Calculated properties

CdBeSi2P4 (I-4) by r²SCAN -> electron density of states mass 1.2 m_e, effective density of conduction states at 300 K 3.2e+19 per cm³, distance to the next conduction band 0.13 eV, hole mass 0.47 m_e, hole density of states mass 1.2 m_e, effective density of valence states at 300 K 3.4e+19 per cm³
AuYSb (P3m1) by r²SCAN+rVV10 -> states at Fermi level with spin-orbit coupling 0.45 per eV per atom
NpMgBr6 (C2/m) by r²SCAN+rVV10 -> hole mass (at 10° from [101]) 7.7 m_e, hole mass (along b) 10 m_e, hole mass (at 10° from [10−1]) 29 m_e
phenakite-type FLiBe by r²SCAN -> elastic constant (C15) -0.7 GPa
ScBaF5 (Immm) by r²SCAN -> bulk over shear modulus 3.12, longitudinal sound speed 5.00 km/s, transverse sound speed 2.37 km/s, mean sound speed 2.66 km/s, Debye temperature 295 K, minimum lattice thermal conductivity 0.75 W/(m K)
NpCe2Tl2S6 (C2/m) by r²SCAN+rVV10 -> energy of formation -1.69 eV/atom
Cu10ScY (Pmmm) by r²SCAN -> volume 14.1 Å³/atom
ScZrFeNi (F-43m) by r²SCAN -> unscreened plasma energy of free electrons 4.20 eV, lowest plasmon 13.91 eV, plasmonic quality −ε1/ε2 at 633 nm 0.02, sunlight absorbed by an opaque piece 44 %, daylight through a 10 nm film 26 %, mean interband ε2 from 800 to 2500 nm 31